| Formula | Theory | Interface energy [J/m²] |
|---|---|---|
| Ga2AsP(110) covered by Zn | r²SCAN | 0.761 |
| AlP(001) covered by VSi2 | r²SCAN | 1.84 |